DFT results

We ran DFT-r2SCAN on BaMo2P2 (barium molybdenum phosphide) (Immm) and found that its net spin moment is 0.00 Bohr magnetons per atom. When KIO3 (P6_3) is calculated with DFT-r2SCAN, the net spin moment is 0.00 Bohr magnetons per atom. We ran rev-vdW-DF2 on Cu2SnTe3 (copper tin telluride) (Pm) and found that its net spin moment is 0.00 Bohr magnetons per atom. We ran DFT-r2SCAN on TaIrAl2 intermetallic (Fm-3m) and found that its net spin moment is 0.58 Bohr magnetons per atom. When MgGa2S4 (magnesium gallium sulfide) (I-42m) is calculated with r2SCAN+rVV10, the net spin moment is 0.00 Bohr magnetons per atom. We ran DFT-PBEsol on ScGa2O6B (P2_1/m) and found that its net spin moment is 0.00 Bohr magnetons per atom. We ran r2SCAN+rVV10 on LiPbLaSe3 (lithium lead lanthanum selenide) (Imm2) and found that its net spin moment is 0.00 Bohr magnetons per atom. When NaBi2InO6 (P21) is calculated with DFT-r2SCAN, the net spin moment is 0.00 Bohr magnetons per atom. We ran DFT-r2SCAN on Ag2Ba3Ge2Te (R-3m) and found that its net spin moment is 0.00 Bohr magnetons per atom. We ran DFT-HSE06 on Cs2HgPdCl6 (cesium mercury palladium chloride) (I4/mmm) and found that its net spin moment is 0.00 Bohr magnetons per atom. When InSnF3 (C2/m) is calculated with DFT-r2SCAN, the net spin moment is 0.00 Bohr magnetons per atom. We ran r2SCAN+rVV10 on Li2TeCl6 (P-31m) and found that its net spin moment is 0.00 Bohr magnetons per atom.